Computed values

Calculations on BH2 adsorbed on Ru(0001) already carrying 23.6 B adatoms per square nanometre (1.02 nm² cell) with optB88-vdW//rev-vdW-DF2 (remark: the same calculation in rev-vdW-DF2 missed its lab check on clean surfaces; the layer has a lower arrangement that the search missed; the search may have missed a lower arrangement of the layer) yield an E_f (vs. BH3(g), H2(g)) of -1.76 eV and a weakening of adsorption relative to the clean surface (positive if weaker) of 0.33 eV.
Calculations on a C atom (in C8H18HfO2; bonded to O and 3 C; one of 2 alike) of the adsorbed product of the step O-H* + O-Hf(OtBu)3* → (O)2Hf(OtBu)2* + tBuOH (earlier: Hf(OtBu)4 binds at O-H and loses OtBu as tBuOH) on hydroxylated m-HfO2(-111) slab with 2.3 singly coordinated and 2.3 bridge-bonded OH groups per nm² of surface (coverage 0.76 per nm²) with r²SCAN ΔSCF on r²SCAN+rVV10 geometries (remark: its lab check passed, but had no case like this; the product may have lower forms) yield a C 1s core ionization energy (relative to the vacuum level of the surface with no adsorbate, calibrated using one experimental peak) of 291.35 eV.
Calculations on a Si atom (bonded to 2 F, and to 3 Mo of the surface) of intact adsorbed SiF2 on bare Mo(110) surface (coverage 0.89 per nm²) with r²SCAN ΔSCF on r²SCAN+rVV10 geometries (remark: its lab check passed, but had no case like this) yield an EB(Si 2p3/2) (EF = 0, calibrated to one experimental line) of 100.45 eV.
With rev-vdW-DF2, we obtain for CH3C(C)NCCHN* dissociation to CH3C(C)NC* and HCN* on Al–Co-terminated CoAl(110) with an adlayer of 14.3 Al atoms nm⁻² (0.91 nm² cell) (remark: the barrier may be too high, as the path starts above the reactants' lowest state; the surface itself rearranges; the barrier may be too low, as DFT didn't follow the whole path) a breaking C–C bond length in the transition state of 2.27 angstrom, a magnitude of the TS imaginary frequency with the slab atoms held fixed of 118 1/cm and a ZPE correction to Ea,fwd of -0.10 eV.
With DFT (r2SCAN), we obtain for an O atom (bonded to 3 Ga; 3.18 Å from the defect) at an O vacancy (charge +2; the missing O was bonded to 1 Ga and 2 Zn; nearest metals Zn at 1.8 Å, Ga at 2.4 Å, Zn at 2.5 Å, Zn at 2.7 Å and Ga at 2.8 Å) in amorphous 1:3:6 indium-gallium-zinc oxide (remark: such values missed their lab check; a learned potential made the glass; includes a lasting rearrangement of the glass) a nuclear quadrupole coupling constant C_Q of ¹⁷O of 5.30 MHz and a ηQ of 0.54.
With DFT (r2SCAN), we obtain for the 18 Zn atoms in amorphous 1:2:1 indium-gallium-zinc oxide (defect-free, quenched sample 7) (remark: not checked against measurements; a learned potential made the glass) an initial-state ΔBE(Zn 1s), avg. of the 15 atoms bonded to 4 O vs. avg. of all Zn of 0.06 eV.
With r²SCAN+rVV10, we obtain for the reaction O-AlMeCl* + OH → O-AlCl(OH)* + Me (ligand's substitution by a radical; following O-H* + AlMe2Cl → O-AlMeCl* + CH4; the grafted Al is bonded to one O and one OH of the surface) on α-cristobalite SiO2(101) with 4.9 single silanols per nm² (1.63 nm² cell) (remark: the saddle may be that of another motion; the surface has already gained unpaired spins) a ZPE contribution to the surface reaction barrier Ea, referenced to the adsorbed reactant of 0.04 eV.
Calculations on a substitutional Cd impurity at the Si site in 4H-SiC (4H polytype, charge -1, spin 1/2, on the hexagonal site of Si, about C1 symmetry, nucleus: Cd with 4 C at 2.13 to 2.22 Å, part of the defect, 2.22 Å from the atom with the most spin) with DD-PBE0 on HSE06 geometries yield a Voronoi atomic spin population ρ of 0.078 electrons.
With rev-vdW-DF2, we obtain for the band of the Si-N stretch of NH2 bonded to Si (mixed with the motion of the slab's own bonds; rock of NH2 bonded to Si; 7 modes per cell) at the reacting site after the step N-MoF5* + NH3 → N-MoF4(NH2)* + HF (earlier: MoF6 binds at N-H and loses F as HF; one surface proton had also moved) on β-Si3N4(0001) with 6.0 NH2/nm² and 6.0 NH/nm² (1.5 nm² cell) (remark: the product may have lower forms) a mean length of the bonds involved in the stretch of 1.723 angstrom.
With PBEsol on r²SCAN+rVV10 geometries, we obtain for perovskite-type SrHfO3 in which zinc replaces 1 of the hafnium atoms and lanthanum replaces 2 of the strontium atoms in 8 formula units (lowest arrangement found, stress-free, space group P1, pseudocubic axes a ≤ b ≤ c) (remark: this method missed its lab check) an optical dielectric constant along the a axis of 4.53, an ion-clamped dielectric constant along b of 4.59 and a clamped-ion dielectric constant in the c direction of 4.57.
Calculations on the reaction CH3OH* → CH3O* + H* on Rh(111) precovered with 1.3 hfac per nm² (1.57 nm² cell, hfac: hexafluoroacetylacetonate) with rev-vdW-DF2 (remark: this method missed its lab check on clean surfaces' barriers; the barrier may be too high, as the path starts above the reactants' lowest state; any barrier to entering the layer is left out) yield a transition-state energy relative to the gas-phase reactant of 0.12 eV.
Calculations on a freestanding 1.03-nm-thick (100)-oriented thin film of Ta2Si [I4/mcm] (10 atomic layers, both faces Si-terminated) with DFT (r2SCAN) (remark: this method missed its lab check on elements' work functions) yield an electron work function of 4.56 eV.
Calculations on an O atom (of a hydroxyl; neighbours Zn at 2.12 Å (which has 4 O), In at 2.24 Å (6 O), In at 2.26 Å (5 O); H at 1.006 Å; 1.01 Å from the defect) at interstitial H (charge -1; as a hydroxyl; nearest metals Zn at 2.6 Å, Zn at 2.6 Å, In at 2.6 Å, In at 2.8 Å and In at 2.8 Å) in amorphous 2:1:3 indium-gallium-zinc oxide with HSE06 ΔSCF on r²SCAN geometries (remark: a learned potential made the glass; it may ionize in a larger cell; metals trap two of the electrons, and in HSE06 such forms are almost never as stable as charge +1; includes a lasting rearrangement of the glass; without the cell's charged background, about 0.2 eV higher per unit of positive charge) yield an O 1s core-level shift (CLS) from the mean O binding energy in the pristine film of 0.60 eV.
Calculations on an isolated Ti adatom on Au(100) with transition-state theory on PBEsol with r²SCAN+rVV10's prefactor (remark: the same calculation in r2SCAN+rVV10 missed its lab check on barriers; the adatom is metastable, as it's lower once it enters or rearranges the surface; functionals disagree on its spin; the prefactor is assumed, and may be tenfold off; only a scale, as the barrier is under 3 kT) yield a per-path rate constant for adatom exchange with a surface atom at 250 °C of 4e+11 s⁻¹ and a per-path rate constant for adatom exchange with a surface atom at 400 °C of 7e+11 s⁻¹.
With DD-r²SCAN, we obtain for Tc on Al's site in alpha-Al2O3 [R-3c] (net spin 2 μB at charge +2 and 3 μB at charge +1) (remark: such values missed their lab check) an E(q = +2, Req of q = +1) − E(q = +2, Req of q = +2) of 1.15 eV, a Huang–Rhys factor on the q = +2 potential energy surface, starting from the q = +1 structure of 14, a 1D effective phonon energy ħΩ, charge +2, +2/+1 CCD of 74 meV, an E(q = +1, Req of q = +2) − E(q = +1, Req of q = +1) of 1.30 eV, a Huang–Rhys factor on the q = +1 potential energy surface, starting from the q = +2 structure of 15 and a 1D effective phonon energy ħΩ, charge +1, +2/+1 CCD of 77 meV.
Calculations on gaseous Fe(O2CH) (name: (formato)iron) with G0W0@ωB97X-D3(BJ)//ωB97X-D3(BJ) (remark: not checked against measurements; a ground state's spin is unsure) yield a binding energy of occupied level 19 counted down from the HOMO, degenerate levels counted once of 30.8 eV and a binding energy of occupied level 20 counted down from the HOMO, degenerate levels counted once of 33.9 eV.
Calculations on an O atom (bonded to C, and to C of the surface) of intact adsorbed acetic acid on clean diamond C(100)(2×1), symmetric-dimer reconstruction (coverage 0.99 per nm²) with r²SCAN on r²SCAN+rVV10 geometries (remark: a lower magnetic state wasn't used; at best metastable, as a reacted form is lower) yield a ground-state QTAIM charge of O of -1.02 e, a Bader charge on core-ionised O, counting the hole's positive charge of -0.61 e and an extra electrons in the adsorbate's Bader volumes with the core hole relative to the ground state (overestimate of charge transfer) of 0.43.
With r²SCAN ΔSCF on r²SCAN+rVV10 geometries, we obtain for a C atom (bonded to 3 H and N; C-N 1.44 Å) of intact adsorbed HfCp(NMe2)3 on clean In2O3(111) (bixbyite, space group Ia-3) (coverage 0.56 per nm²) (remark: not checked against measurements; at best metastable, as a reacted form is lower) a C 1s core-level shift relative to C bonded to 3 H and one N in gas-phase CpHf(NMe2)3 of -0.30 eV, a ΔBE_initial(C 1s) vs. C bonded to 3 H and N in HfCp(NMe2)3(g) of 0.63 eV and a final-state component of the C 1s CLS vs C bonded to 3 H and N in HfCp(NMe2)3(g) of -0.93 eV.
With BEEF-vdW on rev-vdW-DF2 geometries, we obtain for an ordered monolayer of the alcohol C4H10O (R-OH → RO* + H*, R = butyl, H* on a surface anion) on unmodified RuO2 (110) surface (remark: this kind of calculation missed its lab check; r2SCAN+rVV10's magnetism here may be an artefact; at one density or more, protons moved, so the layer isn't quite the equation's product; at one density or more, without spin, though the layer may be magnetic) an optimal packing density among 2.55, 3.4 and 5.1 (lowest energy per molecule) of 2.55 molecules/nm².
With hybrid DFT (HSE06), we obtain for a substitutional Nb impurity at the Zr site in monoclinic ZrO2 (charge -1, spin 1, about C1 symmetry, nucleus: O with 3 Zr at 2.14 to 2.23 Å and 1 Nb at 2.23 Å, 2.23 Å from the atom with the most spin) an isotropic ¹⁷O hyperfine constant A_iso of 1.49 MHz, an anisotropic ¹⁷O hyperfine coupling constant b (A∥ = a + 2b) of -1.60 MHz, a ¹⁷O quadrupolar coupling constant CQ of -0.78 MHz, a quadrupolar asymmetry parameter ηQ of 0.47, a Voronoi atomic spin population ρ of 0.060 electrons and a net p-electron spin within the atom's projector augmented-wave sphere of 0.010 electrons.
Calculations on I-doped wurtzite CdS (P6₃mc) with I on 2.78% of the S sites (5.5×10²⁰ cm⁻³) (periodic array of neutral dopants, at the undoped r2SCAN+rVV10 lattice, no spin-orbit coupling) with LAK on r²SCAN geometries (remark: the same calculation in HSE06 missed its lab check) yield a calculated dopant-induced band-gap change ΔEg between host-derived band edges of 0.011 eV.
Calculations on Si on Ga's site with added H near the interface of Si3N4 on the polar faces of Al0.25Ga0.75N (3.2 Å into the Al0.25Ga0.75N from interface 1, the metal face, (0001), of Al0.25Ga0.75N against Si3N4) with TASK (remark: one site in one model; shallow levels aren't counted; the passivant doesn't stay bonded at the defect) yield a thermodynamically stable charge state for EF at the Al0.25Ga0.75N valence band maximum of 2 e and a stable charge state for the Fermi level at the Al0.25Ga0.75N conduction band minimum of 0.00 e.
With r²SCAN+rVV10, we obtain for N2 adsorbed on monolayer WS2 (freestanding) (coverage 0.72 per nm², intact) an adsorption-induced deformation energy of the surface of 0.00 eV, an adsorbate deformation energy of 0.00 eV, an interaction energy (E_int) of the distorted fragments, adsorbate and surface of -0.09 eV, a change in nonlocal dispersion energy on adsorption of -0.08 eV, a ΔZPE of adsorption of 0.01 eV and a maximum harmonic frequency of the adsorbate of 2423 1/cm.
Calculations on CH3C* → CH2C* + H* on Al/Cu-terminated η2-CuAl(001) (axes b < c < a) with r²SCAN+rVV10//rev-vdW-DF2 (remark: the same calculation in rev-vdW-DF2 missed its lab check) yield a forward barrier Ea,fwd, referenced to the adsorbed reactant of 1.32 eV.